Computed values

According to r²SCAN+U, Al1 Fe1 Na2 O4 (space group P2_1) has an elastic shear modulus of 36 GPa and an elastic modulus of 95 GPa.
At the r²SCAN+rVV10 level, fcc Al(110) grown on monoclinic Pt5Se4(001) shows a work of separation W_sep of 1.68 J/m^2, a minimum interfacial distance of 2.37 Å and a work function difference (Al minus Pt5Se4) of -1.16 eV.
At the r²SCAN+rVV10 with HSE06 band edges level, the tetragonal Ba3TiS5(001)/cubic SrZrO3(100) heterointerface shows a valence-band edge of Ba3TiS5 above that of SrZrO3 of 2.78 eV and a conduction-band edge of Ba3TiS5 above that of SrZrO3 of 0.139 eV.
According to r²SCAN+rVV10, cubic KMgF3(100) grown on orthorhombic SrSnO3(010) has a work of separation W_sep of 2.05 J/m^2, a minimum interfacial distance of 1.95 Å and an interface dipole potential step ΔV of 0.508 eV.
According to r2SCAN, Ni5 Si2 Zn1 (space group Cmmm) has a calculated band gap of 0.00 eV.
According to r²SCAN+rVV10 with HSE06 band edges, cubic SrO(100) covered by cubic Ta3Al2C(100) (remark: this method failed a lab check: a barrier's change between two metals on one substrate) has an n-SBH of 0.684 eV and a p-SBH of 4.09 eV.
According to r²SCAN+rVV10 with HSE06 band edges, P-3m1 MgO2H2(0001) on P-3m1 SrMg2Sb2(0001) has a valence-band edge of MgO2H2 above that of SrMg2Sb2 of -4.43 eV and a conduction-band edge of MgO2H2 above that of SrMg2Sb2 of 0.822 eV.
At the r²SCAN+rVV10 level, trigonal La2O3(0001) grown on tetragonal Th2N2Te(101), coincidence cell 2 shows a work of separation W_sep of 1.09 J/m^2, a minimum interfacial distance of 2.25 Å and an interface dipole potential step ΔV of 0.551 eV.
At the r²SCAN+rVV10 level, cubic ZrN(100) grown on rock-salt MgO(100) shows a minimum interfacial distance of 2.43 Å and an interface dipole potential step ΔV of 0.896 eV.
At the r2SCAN level, Ta2N3F (space group C2/m) shows a formation energy per atom of -1.66 eV per atom.
According to r²SCAN+rVV10, cubic InAs(110) grown on orthorhombic BaNb2O6(010) has a work of separation W_sep of 0.784 J/m^2, a minimum interfacial distance of 2.16 Å and an interface dipole potential step ΔV of 0.419 eV.
At the r²SCAN+rVV10 level, fcc Au(111) grown on spinel ZnRh2O4(111) (remark: this method failed a lab check: work of separation) shows a work of separation W_sep of 1.82 J/m^2.
At the r²SCAN+rVV10 level, P42/mnm MoO2(100) on P63/mmc BN(0001) shows a minimum interfacial distance of 2.91 Å and an interface dipole potential step ΔV of 0.457 eV.
At the r²SCAN+rVV10 with HSE06 band edges level, Pm-3m KZnF3(110) on F-43m SiGe(110) shows a valence-band edge of KZnF3 above that of SiGe of -4.53 eV and a conduction-band edge of KZnF3 above that of SiGe of 0.842 eV.
According to r²SCAN+rVV10, cubic BaF2(110) grown on orthorhombic LaYO3(100), coincidence cell 2 has a work of separation W_sep of 0.816 J/m^2, a minimum interfacial distance of 2.29 Å and an interface dipole potential step ΔV of -2.61 eV.
At the r²SCAN+rVV10 level, cubic ScAl3(100) grown on monoclinic HfO2(111) (remark: this method failed a lab check: work of separation) shows a work of separation W_sep of 1.40 J/m^2.